First-principles data

| Compound | Space group | System | Method | Remark | Result |
|---|---|---|---|---|---|
| first transition state in the aqueous cleavage of the Si-C bond of SiF3-CH2Si(OH)3 (a cluster model of SiC or SiCO) by acid hydrolysis with H3O⁺ | - | 3 further explicit waters, etchant at 1 mol/L, associative path; at this point: Si-O forms and H transfer | ωB97M-V/SMD//B3LYP-D4 | - | WBI of the Si–C bond to the leaving group 0.76; IAO net charge q(Si) of the central atom 1.97 e; intrinsic atomic orbital (IAO) charge of the departing carbon -1.19 e; forming-bond Si–O Wiberg index 0.26 |
| amorphous SiO2 with 1.4 free OH per nm² | - | reaction Si(HCOO)4* + 4 H* (on O) → Si vacancy holding 4 H + Si(HCOO)4(g) at a top Si atom (originally bonded to 4 O), 1.45 nm² cell | ωB97M-V//r2SCAN+rVV10 | not checked against measurements; a state may be metastable; another Si also takes a fifth neighbour, which the equation doesn't show; one patch of a glass that a learned potential made; the site is in a strained three-membered ring; the surface is metastable, as it has a lower form | etch product desorption energy 2.04 eV |
| α-Al2O3 | - | C_O center, uncharged, 2 unpaired electrons per defect, mean over crystal directions | PBEsol (partly with r2SCAN force constants) + T-matrix and Boltzmann transport | the same calculation in r2SCAN missed its lab check; leaves out scattering by the defect's spin or reorientation | critical defect concentration for a 10% drop in κ_L at 300 K 1.7e+20 per cm³ |
| interfacial Sn in the Ir(111)/N-TiN(111) coincidence interface (N-terminated TiN) | - | solute coverage 1 atom per 1.02 nm², 16:13 coincidence cell, 13.9° rotation, TiN strained 0.8% and 0.8% | PBEsol | the same calculation in r2SCAN missed its lab check; an idealized interface, with no sites tried inside the TiN | free-surface minus interface segregation energy per solute atom (Rice-Wang, negative = embrittling), with the solute on the TiN fracture surface -0.96 eV |
| the aqueous equilibrium [Sn(C6H6O7)(OH)2(H2O)2] ⇌ [Sn(C6H5O7)(OH)2(H2O)]⁻ + H2O + H⁺ | - | ligand, in any protonation state: citrate | r2SCAN-D4/SMD//B3LYP-D4 with no outer waters and a literature proton hydration energy | the same calculation in ωB97M-V/SMD missed its lab check; the method's mean absolute error on like measurements is 4.0 log units | pK_a at 25 °C -3.0 |
| bilayer of ZrSSe (S-Zr-Se from the bottom) on ZrSSe (Se-Zr-S from the bottom) in AcB AcB stacking | - | stacking sequence read from the bottom up, capital letters denote anions | rev-vdW-DF2 with spin-orbit coupling | not checked against measurements | E_VBM(Γ) − E_vac (top side) -5.872 eV; layer 1 character of the valence-band maximum (bottom layer = 1) 50 %; layer 2 character of the valence-band maximum (bottom layer = 1) 50 %; CBM energy at the M point referenced to the top-surface vacuum level -5.429 eV; contribution of layer 1 from the bottom to the conduction band minimum 50 %; contribution of layer 2 from the bottom to the conduction band minimum 50 % |
| solid Pd(C10H5F7NO)2 (C10H5F7NO has SMILES [O-]C(=Cc1ccccn1)C(F)(F)C(F)(F)C(F)(F)F) | - | molecular crystal, space group P21/c, 2 formula units per primitive cell | PBE0-D4//rev-vdW-DF2 | the same calculation in rev-vdW-DF2 missed its lab check on differences between like compounds | molar sublimation enthalpy Δ_subH_m(298 K) 146.5 kJ/mol |
| rhombohedral InGaZnO4 (R3m) with Ge substituting for 11.1% of the Zn (1.4×10²¹ dopants per cm³) | - | Ga/Zn layer-ordered crystal, periodic neutral dopants on C_s sites, pristine r2SCAN cell, no SOC | LAK on r2SCAN geometries | not checked against measurements | number of conduction-band electrons per donor 2 |
| gaseous Me2O | - | name: dimethyl ether | binary-encounter-Bethe (BEB) theory on G0W0 levels//ωB97X-D3(BJ) | not checked against measurements | electron energy at the peak of the ionisation cross section 81 eV |
| aqueous oxidation of the Ge-H bond of GeH(SiH3)2-H (a SiGe cluster model) by H2O2 with F⁻ | - | 3 extra explicit H2O, preassociated etchant at 1 mol/L, concerted oxidation | PBE0-D3(BJ)/SMD//B3LYP-D4 | this method missed its lab check | reactant-complex free energy at 25 °C, referenced to the free reactants 21.2 kJ/mol; ΔG_TS relative to separated reactants, Ge-O formation, H-O formation, Ge-H scission, O-O scission and H transfer, 25 °C 131.0 kJ/mol; Gibbs free energy of the product complex relative to the separated reactants at 25 °C -326.8 kJ/mol |
| C on N's site with added H near the interface of pseudomorphic Al0.25Ga0.75N on GaN(0001) | - | 4.2 Å into the GaN from interface 1, the Ga face, (0001), of GaN against Al0.25Ga0.75N | TASK | one site in one model; one charge is only metastable; the passivant doesn't stay bonded at the defect; the same calculation in HSE06 missed its lab check | thermodynamic charge transition level ε(+1/0) referenced to the GaN valence band maximum -0.77 eV |
| amorphous Ga-Zn-O with Ga:Zn = 1:2 | - | Ga atom (neighbours O at 1.83, 1.86, 1.88 and 1.89 Å; nearest metal Ga at 2.71 Å; 2.32 Å from the defect) at an O vacancy holding one H (charge 0; as H on metal; the missing O was bonded to 3 Ga; nearest metals Ga at 1.7 Å, Ga at 1.9 Å, Ga at 2.3 Å, Zn at 3.4 Å and Zn at 3.7 Å) | LAK on r2SCAN geometries | not checked against measurements; a learned potential made the glass; it may ionize in a larger cell; the isotropic part lacks core polarization; this form is never the stable one in HSE06 | isotropic average Tr(A)/3 of the ⁶⁹Ga hyperfine tensor 95.0 MHz; principal ⁶⁹Ga hyperfine coupling constant of smallest magnitude 89.0 MHz; principal ⁶⁹Ga hyperfine coupling constant of intermediate magnitude 91.0 MHz; principal ⁶⁹Ga hyperfine coupling constant of largest magnitude 104 MHz |
| Si–Si bond rupture in aqueous medium with HF2⁻ as the etching species (silicon represented by the cluster SiH2(SiH3)–SiH3) | - | 4 additional explicit H₂O, etchant at 1 mol L⁻¹, associative reaction path | DLPNO-CCSD(T)/CBS//B3LYP-D4 plus ωB97M-V/SMD solvation | this method missed its lab check; the change with temperature is unreliable | lg(k/s⁻¹) per bond from Eyring theory at 80 °C and c(etchant) = 1 mol/L -6.3 |
| regular Si-Si bond with added H and Cl near the interface of Si4O5N2 on Si(001) | - | distance from interface 1 into the Si: 1.0 Å | TASK | one site in one model; one charge is only metastable; the defect moves or rebonds away from this site; the same calculation in HSE06 missed its lab check | trap energy E_T − E_V for the 0/-2 transition, referenced to the Si valence band 1.75 eV |
| amorphous InGaZnO4 with a low mass density of 4.75 g cm⁻³ | - | O atom (bonded to 2 Ga and 1 Zn; 2.56 Å from the defect) at an O vacancy holding two H (charge 0; as two H on metals; the missing O was bonded to 2 In, 1 Ga and 1 Zn; nearest metals In at 2.0 Å, Ga at 2.3 Å, Zn at 2.6 Å, In at 2.6 Å and Zn at 3.5 Å) | r2SCAN | not checked against measurements; a learned potential made the glass; includes a lasting rearrangement of the glass; with the core hole its sign may differ | initial-state O 1s binding energy relative to the average for oxygen in the defect-free film 0.26 eV; ΔE_B(O 1s, initial state) with respect to the same site in the defect-free cell 0.14 eV |
| vitreous La2Si2O7 | - | reaction Si-O + NH3 → Si-NH2 + H-O of one molecule with one Si-O bond, at one 1.62 Å bond picked for a low transition state, with the attacked Si bonded to 4 O, and the leaving O to 1 Si and 2 La at angles of 85° and 125° to the bond, before the molecule comes | r2SCAN+rVV10 | a learned potential made the glass | net charge on the attacked Si by Bader partitioning 3.20 e; Bader charge of the leaving oxygen -1.56 e |
| RuSi | Pm-3m, #221 | sheared along [1-11] on (110), cell otherwise free to relax | r2SCAN | - | strain normal to the shear plane at 1.4% shear strain 0.0 %; strain normal to the shear plane at 3.5% shear strain 0.1 %; strain normal to the shear plane at 7% shear strain 0.5 %; strain normal to the shear plane at 10.5% shear strain 1.2 % |
| a-Si3N4 surface model with NH2 and NH terminations (areal densities of 4.3 and 4.3 nm⁻², respectively) | - | band of the rock of NH2 bonded to Si (mixed with the wag of NH2 bonded to Hf and Si; the higher in wavenumber of 2 such; one mode per cell) at the reacting site after the step N-H* + HfCl4 → N-HfCl3* + HCl, slab model with a cell area of 1.2 nm² | rev-vdW-DF2 | not checked against measurements; one small patch, and a learned potential made the glass; the product may have lower forms | IR intensity per cell with the field normal to the surface 0.9 km/mol |
| a Wulff-shaped particle of brookite (Pbca) TiO2 | - | with water at a chemical potential of -1.0 eV from a free molecule's energy at 0 K, from bulk and surface energies alone | r2SCAN+rVV10 | this method missed its lab check; probably wrong, as the bulk phases come out in the wrong order | equivalent sphere diameter above which it is more stable than the rutile (P42/mnm) phase (at that phase's density) 5.6 nm |
| SiC | F-43m, #216 | N_i at the Si-terminated core of the 90° Shockley partial, Burgers vector 1/6⟨112⟩, line along ⟨110⟩, glide plane (111), core structure: glide set, with the double-period reconstruction, one defect per 12.3 Å of line | HSE06 on r2SCAN geometries | the same calculation in r2SCAN missed its lab check in Si; the core shifts or is rebuilt, so it depends on the defects' spacing | dislocation binding energy of the defect with charge +1, positive if attractive 4.12 eV; dislocation binding energy of the defect with charge 0, positive if attractive 3.32 eV |
| ScAl | Pm-3m, #221 | freestanding (110) thin film (t = 0.95 nm), 4-monolayer film, J ∥ [001], 300 K | r2SCAN | not checked against measurements | width-normalized ballistic conductance at ΔE_F = -0.2 eV 3.61 G₀/nm; width-normalized ballistic conductance at ΔE_F = -0.1 eV 4.71 G₀/nm; width-normalized ballistic conductance at ΔE_F = +0.1 eV 5.62 G₀/nm; width-normalized ballistic conductance at ΔE_F = +0.2 eV 5.67 G₀/nm |
| SiMe3Cl adsorbed on bare Si(111), with adatoms and rest atoms (2×2) | - | coverage 0.65 per nm², intact | RPBE-D3//r2SCAN+rVV10 | the same calculation in r2SCAN+rVV10 missed its lab check; at best metastable, as a reacted form is lower in r2SCAN+rVV10 | binding energy to the surface (negative if bound) -0.40 eV |
| bare GaN(10-10) | - | ordered monolayer of the carboxylic acid C8H8O2 (R-COOH → RCOO* + H*, R = benzyl, H* on a surface anion), 3.04 molecules per nm², 1 per cell | optB88-vdW on rev-vdW-DF2 geometries | this kind of calculation missed its lab check; such changes were mostly too negative | WF shift vs. uncoated substrate (flat-band vacuum-level step) -1.17 eV |
| fluorinated rutile SnO2(110), with 9.3 F per nm² | - | ligand transfer F* + AlCl(CH3)2 → Cl* + AlF(CH3)2, which hands Cl to a top Sn atom (originally bonded to 5 O and 1 F), 1.29 nm² cell | rev-vdW-DF2//r2SCAN+rVV10 | not checked against measurements; other bonds change too; sensitive to the slab's thickness | reaction energy ΔE = E(separated products) − E(separated reactants) -0.50 eV |
| the aqueous cleavage of the Si-Si bond of SiHF2-SiH3 (a cluster model of silicon) by OH⁻ with N(CH3)4⁺ | - | 3 further explicit waters, etchant at 1 mol/L, its parts already together, associative path | LC-ωPBE-D3(BJ)/SMD//B3LYP-D4 | this method missed its lab check | activation free energy at 25 °C (largest rise from the reactants or any earlier minimum) 69.6 kJ/mol; log10 of the per-bond transition state theory rate in s⁻¹ at 25 °C with 1 M preformed etchant complex 0.6 |
| Cl/Si(001)-(2×1) | - | neutral N atom on Si's site, 2.36 nm² simulation cell | r2SCAN+rVV10 | this method missed its lab check; includes a rearrangement of the surface; other bonds change too; the dopant has lost some of that site's bonds | layer-9-to-top-layer segregation energy, negative values favour segregation -0.78 eV |
| reaction Al(hfac)(CH3)* → Al(CH3)* + hfac* on Al/Cu-terminated θ-CuAl2(101) | - | hfac: hexafluoroacetylacetonate | rev-vdW-DF2 | this method puts whole depositions too far uphill; the surface itself rearranges | ΔE_rxn (species adsorbed separately) 0.96 eV |
| monoclinic HfO2 | P21/c, #14 | S_O–Ba_Hf, ground-state configuration in each charge state | DD-r2SCAN | not checked against measurements | relaxation volume at charge -2, Fermi level at the top of the valence band 22.7 Å^3; ΔV_rel (q = -2, E_F = E_C) 20.2 Å^3; rate of change of the formation energy with equibiaxial tensile strain in (001), charge -2, Fermi level at the top of the valence band -689 meV/%; ∂E_form/∂ε for [100] uniaxial loading with free lateral relaxation, tensile strain positive, charge -2, Fermi energy at the VBM -198 meV/% |
| chlorine-doped 2H-MoS2 (P63/mmc) at a doping level of 7.7×10²⁰ atoms/cm³ (2.08% S-site substitution) | - | bulk layered, fixed cell of the undoped crystal (r2SCAN+rVV10), periodic neutral dopants, mirror-only m site, SOC excluded | HSE06 on r2SCAN+rVV10 geometries | not checked against measurements; another form is close in energy, and other methods may prefer it | height of the K conduction valley above the conduction band minimum, undoped host 0.001 eV; doping-induced change in the K conduction-valley energy relative to the CBM 0.038 eV |
| SiH3CH3* → SiH2CH3* + H* on Si-terminated tetragonal MoSi2(112) with 16.9 preadsorbed Si atoms/nm² | - | periodic surface cell of 1.24 square nanometres | RPBE//rev-vdW-DF2 | the layer has a lower arrangement that the search missed; the surface itself rearranges; counts from the reactant's rearranged layer | apparent activation barrier, referenced to the gas-phase reactant 0.67 eV; difference in gas-referenced transition-state energy between the covered and clean surfaces (covered − clean) 0.03 eV |
| Re | P63/mmc, #194 | gold on a rhenium site at an I2-type (0001) stacking fault | r2SCAN | - | Bader charge of Au at the site nearest the fault plane -0.74 e; distance between gold and its closest atom, for Au on the site nearest the fault plane 2.771 Å; Bader charge of Au far from the fault -0.78 e; Au nearest-neighbour distance far from the fault plane 2.757 Å; relaxation volume at a bulk-like site far from the fault plane 1.3 Å^3 |
| amorphous Ga-Zn-O with Ga:Zn = 5:1 | - | O atom (bonded to 3 Ga and 1 Zn; 2.39 Å from the defect) at an O vacancy holding one H (charge +1; as H on metal; the missing O was bonded to 3 Ga; nearest metals Ga at 1.7 Å, Ga at 2.7 Å, Ga at 2.8 Å, Ga at 3.1 Å and Ga at 3.4 Å) | LAK on r2SCAN geometries | such values missed their lab check; a learned potential made the glass | ¹⁷O quadrupolar coupling constant C_Q 4.38 MHz |